Formula; Space group; Functional; Diffusion Monte Carlo cohesive energy [eV per atom]
anti-K2NiF4-type Ca₄As₂O; -; diffusion Monte Carlo on cohesion (with LDA's fixed nodes); 4.20
rhombohedral scandium carbodiimide (Sc₂(CN₂)₃); #167; diffusion Monte Carlo on cohesion (with LDA's fixed nodes); 6.22
RbSbO3; R-3; diffusion Monte Carlo on cohesion (with LDA's fixed nodes); 4.22
orthorhombic TeSeO₄; #26; diffusion Monte Carlo on cohesion (with LDA's fixed nodes); 3.38